Computed values

Rh₃In (space group Pm3̄m) (same cell size and shape as Pt₃In) was studied in HISS, where its DOS near EF (about ±0.2 eV) equals 0.608 states/eV per atom and its avg. Fermi velocity vF equals 5.112 10⁵ m/s.